Simulation summary

With vdW-DF, we obtain for monoclinic GaInPSb [Cm] an electronic DOS in a window of about ±0.4 eV centered on the Fermi energy of 0.081 states/eV per atom.